DFT results

| formula | symmetry | case | method | remark | result |
|---|---|---|---|---|---|
| Y3CuO | Cmcm | (100) surface, 5.3 Å film | r2SCAN | - | density of states within about 0.4 eV of the Fermi level 0.945 states/eV per atom |
| Ru2Co3NiAl6 intermetallic | No. 47 | - | r2SCAN | - | density of states within about 0.4 eV of the Fermi level 0.378 states/eV per atom |
| TaV3Co2 intermetallic | No. 42 | - | r2SCAN | - | density of states within about 0.4 eV of the Fermi level 1.038 states/eV per atom; energy of mixing from Ta2Co and V2Co in the I4/mcm structure 28.03 meV/atom |
| RuNi5Cu2 | Immm | - | vdW-DF2 | - | density of states within about 0.4 eV of the Fermi level 1.433 states/eV per atom; spin polarisation near the Fermi level -13.33 %; largest spin moment on one atom 0.533 μB |
| TiV3 intermetallic | No. 225 | neutral Vac_V center (next to 4 Ti and 4 V), periodic cell with 32 atoms | r2SCAN | - | density of states within about 0.4 eV of the Fermi level 1.498 states/eV per atom |
| WPt2Cu | Cmmm | - | r2SCAN+SOC | - | density of states within about 0.4 eV of the Fermi level 0.468 states/eV per atom |
| HfNiCuIn intermetallic | No. 164 | Sc_Hf center, 1-in-8 replacement | PBEsol | - | density of states within about 0.4 eV of the Fermi level 0.531 states/eV per atom |
| platinum tin antimonide (Pt9Sn2Sb) | No. 123 | Ir_Pt center (site 2 of 4), 1-in-18 replacement | HSE06 | - | density of states within about 0.4 eV of the Fermi level 0.270 states/eV per atom |
| TaMo8 intermetallic | No. 139 | W_Mo center (next to 6 Mo and 2 Ta), 1-in-24 replacement | r2SCAN | - | density of states within about 0.4 eV of the Fermi level 0.531 states/eV per atom |
| TiNb5Rh4Cu4Al2 | No. 42 | - | mBEEF | - | density of states within about 0.4 eV of the Fermi level 0.718 states/eV per atom |
| Y3Pd2Ga | P4/mmm | La substituting for Y (8-fold site), 1 in 12 | HISS | - | density of states within about 0.4 eV of the Fermi level 0.453 states/eV per atom |
| V8W | I4/mmm | - | HSE06 | - | density of states within about 0.4 eV of the Fermi level 1.074 states/eV per atom |
| Pt6NiZn2 intermetallic | No. 69 | neutral V_Pt center (next to 1 Ni, 8 Pt and 3 Zn), periodic cell with 27 atoms | LDA | - | density of states within about 0.4 eV of the Fermi level 0.977 states/eV per atom |
| tungsten titanium oxide (WTiO4) | No. 119 | N_O center (next to 2 Ti and 1 W), 25% N substitution | TPSS | - | density of states within about 0.4 eV of the Fermi level 0.464 states/eV per atom |
| Ag17Cu3 | P1 | Cd substituting for Ag (site 13 of 17), 1 in 34 | LDA | - | density of states within about 0.4 eV of the Fermi level 0.255 states/eV per atom |
| EuFe4Al8 intermetallic | No. 139 | neutral O_i center, periodic cell with 26 atoms | r2SCAN | - | density of states within about 0.4 eV of the Fermi level 0.748 states/eV per atom; spin polarisation near the Fermi level 11.86 %; net spin moment of the cell 29.07 μB; largest spin moment on one atom 6.623 μB |
| TiZnIn2 intermetallic | No. 123 | Mn_Ti center, 25% Mn substitution | WC | - | density of states within about 0.4 eV of the Fermi level 0.499 states/eV per atom; spin polarisation near the Fermi level 15.77 %; net spin moment of the cell 3.535 μB; largest spin moment on one atom 3.525 μB |
| Rb2NaNbOF5 | No. 107 | neutral V_Rb center, periodic cell with 30 atoms | r2SCAN | doubtful: the average over energy may be far from the value at the Fermi level itself, and can even change the other way | density of states within about 0.4 eV of the Fermi level 0.289 states/eV per atom |
| calcium iridium gallium silicide (Ca2Ir2GaSi) | No. 99 | - | HSE12+SOC | - | density of states within about 0.4 eV of the Fermi level 0.302 states/eV per atom |
| B2 RuAl | Pm-3m | As substituting for Ru, 12.5% As | HSE06 | doubtful | density of states within about 0.4 eV of the Fermi level 0.326 states/eV per atom |
| strontium manganese copper arsenide (Sr2MnCu3As4) | No. 115 | Au_Cu center (5-fold site), 16.7% Au substitution | TM | not the ground state | density of states within about 0.4 eV of the Fermi level 0.310 states/eV per atom; spin polarisation near the Fermi level -17.56 %; net spin moment of the cell 9.445 μB; largest spin moment on one atom 3.958 μB |
| Sr2Au6AgZn intermetallic | No. 12 | neutral V_Sr center, periodic cell with 30 atoms | HSE06 | - | density of states within about 0.4 eV of the Fermi level 0.296 states/eV per atom |
| Nb3MoCo8 intermetallic | No. 8 | neutral V_Co center (site 2 of 6), periodic cell with 36 atoms | LDA | - | density of states within about 0.4 eV of the Fermi level 1.455 states/eV per atom |
| ScRuPtSn intermetallic | No. 119 | - | HSE06 | - | density of states within about 0.4 eV of the Fermi level 0.204 states/eV per atom |